Crystal; Space group; Functional; Result
MoPt3; Pmmn; r²SCAN; "minimum Mo–Pt interatomic distance 2.73 angstrom; minimum Pt–Pt interatomic distance 2.73 angstrom"
ordered ZrSe1.5S0.5; Pmn21; r2SCAN+rVV10; "minimum Zr–S interatomic distance 2.56 angstrom; minimum Zr–Se interatomic distance 2.68 angstrom"
ordered SrZn2Sn0.5Si1.5; P-4m2; r²SCAN; "minimum Zn–Si interatomic distance 2.42 angstrom; minimum Zn–Sn interatomic distance 2.68 angstrom; minimum Sr–Si interatomic distance 3.31 angstrom"
C22H44N2O4; P-1; r2SCAN+rVV10; "minimum H–N interatomic distance 1.02 angstrom; minimum C–H interatomic distance 1.09 angstrom; minimum C–O interatomic distance 1.23 angstrom"